First-principles data

compound  symmetry  case  functional  remark  result
α-Al2O3 (0001) (hydroxylated, bridging OH: 15.3 nm⁻²)  -  N atom (in a molecule with no bond to the surface; bonded to 2 C and Ta; N-C 1.44 to 1.45 Å, N-Ta 2.03 Å; one of 4 alike) of intact adsorbed Ta(NMe2)5, coverage 0.73 per nm²  r²SCAN+rVV10  -  perpendicular height above the outermost heavy atom of the adsorbate-free substrate 4.1 Å
third transition state in the aqueous cleavage of the Si-N bond of Si(SiH3)2(NH2)-NHSiH3 (a cluster model of silicon-rich nitride) by water  -  3 further explicit waters, in pure water, associative path; at this point: Si-N breaks and H transfer  B3LYP-D4/C-PCM  -  Si–N(leaving group) distance 2.417 Å; imaginary-mode frequency ν_i (magnitude) 87 cm^-1
amorphous multicomponent oxide with In, Ga and Zn cations in a mole ratio of 3:1:2  -  O atom (bonded to 3 In and 1 Zn; 3.83 Å from the defect) at an O vacancy with one H 2.8 Å away (charge -1; as H on metal; the missing O was bonded to 1 In, 1 Ga and 2 Zn; the metals nearest to the vacant site are Ga at 1.5 Å, In at 1.8 Å, Zn at 2.7 Å, Zn at 2.9 Å and Zn at 3.0 Å)  DFT-r2SCAN  not checked against measurements; a learned potential made the glass; it may ionize in a larger cell; metals trap two of the electrons, and in HSE06 such forms are almost never as stable as charge +1; without the cell's charged background, about 0.2 eV higher per unit of positive charge; with the core hole its sign may differ  O 1s binding energy shift without final-state effects, relative to the O average in the defect-free film 0.03 eV; initial-state ΔBE(O 1s) vs. the same atom without the defect -0.09 eV
the reaction Al(N(CH3)2)I* → AlI* + N(CH3)2* on Al/Cu-terminated θ-CuAl2(101)  -  -  harmonic transition-state theory on RPBE//rev-vdW-DF2  -  200 °C forward rate constant, log10(k/s⁻¹) 8.1; 300 °C forward rate constant, log10(k/s⁻¹) 9.0; 400 °C forward rate constant, log10(k/s⁻¹) 9.6; log10 of the reverse rate constant in s⁻¹ at 300 °C, per site at unit coverages 8.9
luzonite Ga0.75Al0.25As  P-43m, No. 215  point defect B_As, an ordered alloy  DFT-r2SCAN  -  number of unpaired electrons (q = -1) 1; number of unpaired electrons (q = -2) 0.0; μ_B in the PAW sphere at defect charge state q = -1 0.18 Bohr magnetons
ZnInGaO4  R3m, No. 160  point defect Fe_Zn, ordered model, charge +2, 4 unpaired electrons  HSE06 (partly with r²SCAN force constants) + T-matrix  not checked against measurements; the defect's scattering is probably a little low; a charged defect's resonance can depend on the cell's size; leaves out scattering by the defect's spin or reorientation; the real, disordered material conducts heat much less well  ν_res, lowest resonant scattering frequency of phonons, sharp or broad, from phase shifts 2.5 THz
Hf(NH2)F4 + H → Hf(NH2)F3 + HF reaction with all species adsorbed on Hf/N-terminated HfN(100)  -  -  r²SCAN+rVV10//rev-vdW-DF2  the same calculation in rev-vdW-DF2 missed its lab check; a much lower path may exist; the path's real top is probably higher; probably too high; only an estimate, as no saddle converged; a reactant or product has no intact minimum  E_TS − E_IS, with the reactants adsorbed separately as the initial state 4.60 eV
rhombohedral LaAlO3  -  diffusion of interstitial Li, path: the lowest for long-range travel, charge +1  DFT-HSE06  rough, as the host's stress is far from linear; depends on the cell's size; not checked against measurements  ΔP_min, lowest principal value of the transition-state elastic dipole tensor less the orientational average of the ground-state one (P > 0 for expansion) -7.9 eV; middle principal value of the elastic dipole difference between the transition state and the orientational average of the ground state, positive for expansion -4.3 eV; highest principal value of the activation elastic dipole tensor (saddle point minus orientation-averaged ground state, positive for expansion) 20.9 eV
monoclinic ZrO2  -  Si_Zr-Si_Zr associate, in its lowest form at each charge  DFT-HSE06  the supercell may bias an open shell's anisotropy; not checked against measurements  gradient of formation energy against tensile biaxial strain, (001) plane, charge +1, p-type limit (E_F at VBM) 323 meV/%; formation energy change per unit tensile strain under [100] uniaxial stress, q = +1, E_F at the valence band maximum 134 meV/%
Ru solute at the bcc Mo Σ3 (110) twist boundary  -  substituting for Mo, 4.75 solute atoms per nm²  PBEsol + Landauer transport  the same calculation in r2SCAN missed its lab check on pure metals' clean boundaries; may not be converged  increase in resistance-area product over the clean boundary -0.005 fΩ m²; RA product 0.736 fΩ m²; mean reflection coefficient for electrons 46.9 %; areal Landauer conductance 0.6365 ×10¹⁵ S/m²
hydroxylated monoclinic HfO2(-111), with 2.3 terminal OH and 2.3 bridging OH per nm²  -  band of the rock of CH3 bonded to Al (mixed with the rock of CH3 bonded to Al and Hf; 2 modes per cell) at the reacting site after the step O-H* + AlMe3 → O-AlMe2* + CH4, 1.3 nm² cell  r²SCAN+rVV10  the product may have lower forms  fraction of the band's vibrational character from the assigned motion 36 %
the gas-phase addition WOF4 + N2H4 → W(NH2NH)(OH)F4  -  -  ωB97X-D3(BJ)  -  interatomic distance of the former H–N bond in the product 3.37 Å; Mayer bond order (MBO) of the newly formed W–N bond in the product 1.58; Mayer bond order (MBO) of the newly formed H–O bond in the product 0.94